DFT results

We ran r2SCAN+rVV10 on RbAuI2Br2 [#14] and found that its total magnetic moment per atom is 0.0 Bohr magnetons per atom. When PrMg2PdZn2 [Amm2] is calculated with r2SCAN (remark: 4f moments left out), the total magnetic moment per atom is 0.0 Bohr magnetons per atom. When Li5Al4Sn [P4/mmm] is calculated with r2SCAN, the total magnetic moment per atom is 0.0 Bohr magnetons per atom. We ran r2SCAN on BaPbLaF7 [#8] and found that its total magnetic moment per atom is 0.0 Bohr magnetons per atom. We ran r2SCAN on NaTaH4 [#166] and found that its total magnetic moment per atom is 0.0 Bohr magnetons per atom. When Cu2CdSiSe4 [Pmn21] is calculated with r2SCAN, the total magnetic moment per atom is 0.0 Bohr magnetons per atom. When Pb2(BO3)I [#150] is calculated with r2SCAN, the total magnetic moment per atom is 0.0 Bohr magnetons per atom. We ran r2SCAN+rVV10 on BaAuTeF [#67] and found that its total magnetic moment per atom is 0.0 Bohr magnetons per atom.